Compound & Symmetry & System & Theory & Remark & Result \\
\hline
In3Ga2Te5 & C2/m & neutral Te_In (site 2 of 2), supercell of 30 atoms & PBEsol & - & density of states N(E) averaged over approximately EF ± 0.4 eV 0.427 states/eV per atom \\
Pd8Zn2Sb & C2/m & - & PBEsol & - & θD from the mean sound velocity 279.5 K \\
In2AlAs3 & P63mc & Zn substituting for In (site 1 of 2), 1 in 16 & r2SCAN+D3(BJ) & - & substitution energy E_sub 0.63 eV \\
ScNi5Ga7 & C2 & - & PBEsol & doubtful: the average over energy may be far from the value at the Fermi level itself, and can even change the other way & density of states N(E) averaged over approximately EF ± 0.4 eV 0.511 states/eV per atom \\
Na2IrF6 & P-31m & neutral Ir_i, supercell of 27 atoms & r²SCAN & - & maximum atomic displacement in the host lattice 1.868 angstrom \\
(110)-oriented Ti2MoSb surface & P4/mmm & 9.6 Å thick film & PET-OMat-S (machine-learned potential) & - & surface energy σ 1.19 J m-2 \\
CoAl2Si2 & C2/m & - & HSE06 & - & density of states N(E) averaged over approximately EF ± 0.2 eV 0.230 states/eV per atom \\
TiIrSi & P31m & - & r2SCAN+SOC & doubtful: the average over energy may be far from the value at the Fermi level itself, and can even change the other way & density of states N(E) averaged over approximately EF ± 0.4 eV 0.580 states/eV per atom \\